Calculated properties

crystal; symmetry; theory; reflectivity (450 nm) [%]; reflectivity (550 nm) [%]; reflectivity (633 nm) [%]; reflectivity (650 nm) [%]
Nd2CdGe2; P4/mbm; r2SCAN; 54; 51; 50; 50
Sc2ZrRh5B2; P4/mbm; r2SCAN; 45; 45; 46; 46
NbFeGa; Imma; r2SCAN; 52; 53; 55; 56
CaLaNiSi; R3m; r2SCAN+rVV10; 44; 40; 51; 50